[PBEsol] Y3NiAl3Ge2 (space group P-62m): density of states within about 0.2 eV of the Fermi level = 0.499 states/eV per atom
[PBEsol] K4ZnSb2 (11-20) surface (space group R-3m), 8.9-Å-thick slab: ionization potential = 3.07 eV
[r2SCAN-L] RhPt2Ga2 (space group P-3m1), neutral Ga-on-Pt antisite, cell size N_atoms = 45: density of states within about 0.4 eV of the Fermi level = 0.255 states/eV per atom
[HSE12s] Rb2CdF2Cl2, (100) film, about 9 Å thick (on the ordered crystal's own axes), with Hg for the outermost Cd: electron affinity = 2.07 eV
[MGGAC] LaYInGa, (110)-oriented film, t ≈ 8 Å, outermost In atoms replaced with Sn: density of states within about 0.2 eV of the Fermi level = 0.569 states/eV per atom
[OFR2] Na3InP2 (space group P2_1/c) (remark: doubtful: it includes the strain energy of another functional's geometry): formation energy = -0.47 eV/atom
[r²SCAN] Mg4Ga2N (space group I41/amd), (110) surface, 7.5 Å film (remark: doubtful): density of states within about 0.2 eV of the Fermi level = 0.408 states/eV per atom
[HSE06] TiCu2Al3 (space group Pm), neutral Ti-on-Al antisite (site 1 of 3), 24-atom simulation cell, with respect to the elemental phases (remark: doubtful: it includes the strain energy of another functional's geometry): formation energy = 0.41 eV
[r2SCAN+SOC] Ti2RuAu (110) surface (space group P4/mmm), 10.7-Å-thick slab: work function = 4.33 eV
[PBEsol] ordered Hf2BiSb0.5P0.5 (space group P-3m1), Zr atom occupying a Hf lattice site (3-fold site), with 25% zirconium: density of states within about 0.4 eV of the Fermi level = 0.312 states/eV per atom
[PBEsol0] wurtzite cadmium(II) telluride (space group P6_3mc), Co atom occupying a Cd lattice site, substitution level 1/18: net spin moment of the cell = 3 μB, largest spin moment on one atom = 2.490 μB
[r²SCAN] MgCr2O4 (space group Cmcm), F substituting for O (next to 3 Cr and 2 Mg), 1 in 24 (remark: not the ground state): lattice constant a = 2.875 Å, lattice constant b = 9.511 Å, lattice constant c = 9.683 Å, mean distance from the doped site to its 5 nearest neighbours = 2.239 Å, change in volume per atom = 0.401 %
[r²SCAN] LaTiNi2Ge2 (11-20) surface (space group P-3m1), 6.1-Å-thick slab: mean distance to the nearest neighbour = 2.497 Å, distance between the film's outermost nuclei = 4.243 Å, shortest distance between two atoms = 2.366 Å
[r2SCAN+D3(BJ)-ATM] HfSTe, Sn atom occupying a Hf lattice site (12-fold site) in a sheet, substitution level 1/12: work function = 5.10 eV
[LDA] LiSbS (space group P2_1/m) (remark: doubtful: it includes the strain energy of another functional's geometry): formation energy = -0.78 eV/atom
[PBEsol] uranium nitride chloride (space group P4/nmm), C atom occupying a N lattice site, substitution level 1/8 (remark: doubtful): density of states within about 0.4 eV of the Fermi level = 1.620 states/eV per atom, spin polarisation near the Fermi level = 93.43 %
[GW (G0W0@r2SCAN)] CaAl2Se4 (100) surface (space group I422), 3.7-Å-thick slab: calculated smallest direct gap = 5.626 eV
[r²SCAN] aluminium diboride (space group P6/mmm): lattice constant a = 2.995 Å, lattice constant c = 3.263 Å [experimental value: a = 3.006, c = 3.247 Å (AlB2 type)]
[HSE06] La3Rh4Ga2 (space group C2/m): calculated band gap = 0.00 eV
[r2SCAN+D3(BJ)] Hf2ZrNbS8 (space group Pm): density of states within about 0.4 eV of the Fermi level = 0.308 states/eV per atom
[r²SCAN] Mg4Pt2Ga3 (100) surface (space group C2/m), 13.6-Å-thick slab: work function = 3.13 eV
[r²SCAN] ferroelectric LiTaO3 (space group R3c), Te substituting for Ta, 25% Te (remark: doubtful): lattice constant c = 13.90 Å
[r²SCAN] Zn15In (space group P-6m2), Sn atom occupying a Zn lattice site (site 3 of 5), substitution level 1/45: density of states within about 0.4 eV of the Fermi level = 0.208 states/eV per atom
[GAM] TiCoCuSn (space group F-43m), As atom occupying a Sn lattice site, substitution level 1/8: largest spin moment on one atom = 0.410 μB
[PBEsol] Cu3In (100) surface (space group I4/mmm), 5.7-Å-thick slab (remark: doubtful): density of states within about 0.2 eV of the Fermi level = 0.333 states/eV per atom
[PBEsol] SrAg2GaSn (space group Imm2), (010) surface, 4.5 Å film: calculated band gap = 0.00 eV
[r2SCAN+D3(BJ)] ordered In0.5Ga0.5Se0.875Te0.125 (space group Pm), neutral In-site vacancy (site 3 of 4), cell size N_atoms = 32: calculated widest gap near the Fermi level = 0.994 eV, calculated gap between filled and empty levels = 0.000 eV
[r²SCAN] Sr2ZnSb2 (space group Ibam), Sn atom occupying a Sb lattice site, substitution level 1/12: lattice constant a = 6.922 Å, lattice constant b = 13.63 Å, lattice constant c = 6.785 Å, mean distance from the doped site to its 2 nearest neighbours = 2.699 Å, change in volume per atom = 0.114 %
[SevenNet-0 (machine-learned potential)] Zr3Nb3C2N4 (space group P4mm), neutral Nb-site vacancy (site 2 of 3), 48-atom simulation cell, with respect to the elemental phases: formation energy = 3.29 eV
[LDA] ordered Ga0.375Al0.625As0.875Sb0.125 (space group Cm), neutral Al-on-As antisite (site 6 of 7), 32-atom simulation cell, with respect to the elemental phases (remark: doubtful: it includes the strain energy of another functional's geometry): formation energy = 3.42 eV
[HSE06] TiTaMo2 (110) surface (space group P4mm), 4.4-Å-thick slab: calculated band gap = 0.00 eV
[HSE06] Nb3Au2 (space group I4/mmm): density of states within about 0.4 eV of the Fermi level = 0.499 states/eV per atom